| formula | symmetry | system | functional | result | experimental value |
|---|---|---|---|---|---|
| 4H-silver | P63/mmc, no. 194 | - | r2SCAN | product of resistivity and electron mean free path in the ab plane 8.412 10⁻¹⁶ Ω m²; c-axis resistivity–mean free path product 8.851 10⁻¹⁶ Ω m² | - |
| niobium dicarbide | P6/mmm, no. 191 | - | r2SCAN | product of resistivity and electron mean free path in the ab plane 4.630 10⁻¹⁶ Ω m²; c-axis resistivity–mean free path product 4.174 10⁻¹⁶ Ω m² | - |
| Hf2TaC2N | P-3m1, no. 164 | - | r2SCAN | product of resistivity and electron mean free path in the ab plane 10.97 10⁻¹⁶ Ω m²; c-axis resistivity–mean free path product 23.15 10⁻¹⁶ Ω m²; ν_VRH 0.212; longitudinal wave velocity of the polycrystalline aggregate 6.370 km s⁻¹; vt (polycrystal) 3.851 km s⁻¹; Debye temperature ΘD from the average sound velocity 557.9 K | - |
| platinum | - | -3% biaxial strain in the (001) plane | r2SCAN | product of resistivity and electron mean free path in the ab plane 3.632 10⁻¹⁶ Ω m²; c-axis resistivity–mean free path product 3.722 10⁻¹⁶ Ω m²; energy relative to the unstrained structure 21.61 meV/atom; average of the two in-plane principal stresses (tension taken as positive) -9.168 GPa | - |
| WTiC2 | P-6m2 | - | r2SCAN | product of resistivity and electron mean free path in the ab plane 12.35 10⁻¹⁶ Ω m²; c-axis resistivity–mean free path product 15.04 10⁻¹⁶ Ω m² | - |
| gold | - | -1% biaxial strain in the (001) plane | r2SCAN | product of resistivity and electron mean free path in the ab plane 8.533 10⁻¹⁶ Ω m²; c-axis resistivity–mean free path product 8.403 10⁻¹⁶ Ω m²; average of the two in-plane principal stresses (tension taken as positive) -0.502 GPa | - |
| fluorite-type PtSn2 | - | -1.5% uniaxial strain along [111] | PBEsol | product of resistivity and electron mean free path in the ab plane 13.52 10⁻¹⁶ Ω m²; c-axis resistivity–mean free path product 14.45 10⁻¹⁶ Ω m²; energy relative to the unstrained structure 1.450 meV/atom; applied uniaxial stress (σ > 0 for tension) -1.356 GPa | - |
| LaCu2 | P6/mmm | +1.6% uniaxial strain along [0001] | r2SCAN | product of resistivity and electron mean free path in the ab plane 10.01 10⁻¹⁶ Ω m²; c-axis resistivity–mean free path product 15.81 10⁻¹⁶ Ω m²; energy relative to the unstrained structure 0.709 meV/atom; applied uniaxial stress (σ > 0 for tension) 0.789 GPa | - |
| D022 HfAl3 | I4/mmm | - | PBEsol | product of resistivity and electron mean free path in the ab plane 14.88 10⁻¹⁶ Ω m²; c-axis resistivity–mean free path product 15.72 10⁻¹⁶ Ω m² | - |
| hcp cadmium | P63/mmc, no. 194 | - | PBE | product of resistivity and electron mean free path in the ab plane 9.739 10⁻¹⁶ Ω m²; c-axis resistivity–mean free path product 9.214 10⁻¹⁶ Ω m²; G_Hill 6.36 GPa; Young's modulus E in the Hill approximation 18.32 GPa; elastic stiffness c11 63.69 GPa; elastic stiffness c12 48.08 GPa | shear modulus = 24.52 GPa (hcp (A3)), Young's modulus = 50 GPa (hcp), C11 = 116 GPa (hcp, single crystal), C12 = 39.5 GPa (hcp, single crystal, 300 K, adiabatic) |
| VWCO | R3m, no. 160 | - | PBEsol | product of resistivity and electron mean free path in the ab plane 7.019 10⁻¹⁶ Ω m²; c-axis resistivity–mean free path product 51.74 10⁻¹⁶ Ω m² | - |
| AlB2-type tantalum diboride | P6/mmm, no. 191 | - | r2SCAN | product of resistivity and electron mean free path in the ab plane 5.787 10⁻¹⁶ Ω m²; c-axis resistivity–mean free path product 5.657 10⁻¹⁶ Ω m² | - |
| body-centered cubic rubidium | - | -0.8% biaxial strain in the (001) plane | PBEsol | product of resistivity and electron mean free path in the ab plane 25.02 10⁻¹⁶ Ω m²; c-axis resistivity–mean free path product 25.08 10⁻¹⁶ Ω m² | - |
| tetragonal zirconium dihydride | - | - | PBEsol | product of resistivity and electron mean free path in the ab plane 19.91 10⁻¹⁶ Ω m²; c-axis resistivity–mean free path product 17.56 10⁻¹⁶ Ω m² | - |
| γ-titanium aluminide | - | at 10 GPa | vdW-DF-cx | product of resistivity and electron mean free path in the ab plane 7.497 10⁻¹⁶ Ω m²; c-axis resistivity–mean free path product 9.880 10⁻¹⁶ Ω m² | - |
| copper | - | -0.75% biaxial strain in the (001) plane | PBE | product of resistivity and electron mean free path in the ab plane 6.745 10⁻¹⁶ Ω m²; c-axis resistivity–mean free path product 6.710 10⁻¹⁶ Ω m²; energy relative to the unstrained structure 0.701 meV/atom; average of the two in-plane principal stresses (tension taken as positive) -1.107 GPa | - |